Calculated properties

[SevenNet-l3i5 (machine-learned potential)] Sn9Si7 (space group P3m1): bulk modulus = 51 GPa
[EAM (force field)] Fe2PtNi9 (space group Cmmm): bulk modulus = 179 GPa
[PET-OMat-S (machine-learned potential)] rhombohedral Mg2Pb3S3Se2 (space group R-3m): bulk modulus = 55 GPa
[DFT-r2SCAN] SrPtP6 (space group C2/m): bulk modulus = 52 GPa
[DFT-r2SCAN] cubic Al2Pu (space group Fd-3m) (remark: not the ground state; doubtful): bulk modulus = 78 GPa
[MACE-MPA-0 (machine-learned potential)] MgMnNi2N (space group P4/mmm): bulk modulus = 139 GPa
[PET-MAD-S 1.6 (machine-learned potential)] monoclinic ordered In1.5Ga2.5C3 (space group Pm): bulk modulus = 109 GPa
[PET-OMat-S (machine-learned potential)] trigonal CoO6PbRu (space group P312): bulk modulus = 75 GPa